Calculated properties

| formula | symmetry | system | method | remark | surface energy σ [J m-2] |
|---|---|---|---|---|---|
| SrLaI4 | No. 15 | (0 0 1)-oriented surface, 6.2 Å film | PBEsol | doubtful: it includes the strain energy of another functional's geometry | 0.31 |
| ordered KCl0.6Br0.4 | No. 71 | (1 0 0)-oriented surface, 4.5 Å film | PBEsol | - | 0.23 |